{"compound": "Mo2Se3Te", "space_group": "Cm", "method": "PBE", "hole effective mass (harmonic mean over directions) [mₑ]": 1.052}
{"compound": "SnPtSe4", "space_group": "Imma", "system": "(110) surface, 5.4 Å film", "method": "PET-OMat-S (machine-learned potential)", "surface energy [J m-2]": 0.39}
{"compound": "B3 AlSb (110) surface", "system": "11.0 Å thick", "method": "PBEsol+D3", "remark": "doubtful: it includes the strain energy of another functional's geometry", "surface energy [J m-2]": 0.79}
{"compound": "α-quartz SiO2", "space_group": "P3221", "system": "(0001) surface, 9.1 Å film", "observed": "SiO2 (amorphous): ionisation energy 9.4 eV", "method": "RPBE+D3", "ionization energy [eV]": 8.23}
{"compound": "Bi2Sb2SeTe4S", "system": "sheet", "method": "r²SCAN+D3(BJ)", "remark": "doubtful: it includes the strain energy of another functional's geometry", "mixing energy relative to isostructural Bi2Sb2SeTe5 and Bi2Sb2SeS5 sheets [meV/atom]": 15.26}
{"compound": "CrSiTe3", "system": "neutral Si-on-Cr antisite in a sheet, 30-atom cell, from the pure elements", "method": "PET-OMat-S+D3(BJ) (machine-learned potential)", "formation energy [eV]": 0.90}
{"compound": "In4TeSeS2", "space_group": "P3m1", "system": "biaxially strained by -1.5% in the ordered crystal's own (0001) plane", "method": "r²SCAN", "calculated largest eigenvalue gap in the neighborhood of the Fermi level [eV]": 0.521, "calculated E_gap (HOMO-LUMO) [eV]": 0.521}
{"compound": "InAlP2", "space_group": "P3m1", "system": "(11-20) surface, 4.0 Å film", "method": "PBEsol", "ionization energy [eV]": 5.79}
{"compound": "HfSeTe", "space_group": "P3m1", "system": "2D sheet, 3-layer-thick film", "method": "LDA+SOC", "average DOS within approximately ±0.2 eV of the Fermi level [states/eV per atom]": 0.252}
{"compound": "Sc3In2Ga3", "space_group": "P-6m2", "method": "LDA", "formation energy [eV/atom]": -0.38}
{"compound": "InAlO3 (11-20) surface", "space_group": "R3m", "system": "6.6 Å thick", "method": "HSEsol", "calculated Eg^dir [eV]": 3.002}
{"compound": "orthorhombic FeTe2 (001) surface", "system": "5.8 Å thick", "method": "SevenNet-l3i5 (machine-learned potential)", "surface energy [J m-2]": 0.57}